Ta2O5 in Cmmm, at 1.5 GPa | DFT (PBEsol) | elastic Debye temperature: 425.3 K
Sr2MnCdO2Se2 in Cm | PET-OMat-S (machine-learned potential) | elastic Debye temperature: 252.2 K
BaBiBO4 in C2/m | DFT (PBEsol) | elastic Debye temperature: 269.8 K
Hf2NbBi in P4/mmm | HISS | elastic Debye temperature: 278.3 K
ordered Cs0.5K0.5Br0.5I0.5 in R3m | DFT (PBEsol) | elastic Debye temperature: 120.2 K
Ga3AlSbAs3 in Pmm2 | GFN1-xTB (tight binding) | elastic Debye temperature: 243.1 K
HfNbC in R3m | DFT (PBEsol) | elastic Debye temperature: 299.5 K
Ba2N2Te in C2/m | HSE06 hybrid DFT | elastic Debye temperature: 206.2 K
Mn3Fe5 in R32 | MEAM (force field) | elastic Debye temperature: 436.1 K
MgAgZn4Al6 in C2/m | PET-OMAD-S (machine-learned potential) | elastic Debye temperature: 316.6 K
TiSiC2 in P-4m2 | DFT (PBEsol) | elastic Debye temperature: 592.7 K
MgCaO2 in Pmmn | DFT (PBEsol) | elastic Debye temperature: 740.3 K
BeCd2Se3 in P3m1 | DFT (PBEsol) | elastic Debye temperature: 215.6 K
BeTe in Cmc21 | r2SCAN meta-GGA | elastic Debye temperature: 337.8 K
ScPtCoIn in F-43m | DFT (PBEsol) | elastic Debye temperature: 313.4 K
CdInGaSiO6 in R3 | DFT (PBEsol) | elastic Debye temperature: 494.8 K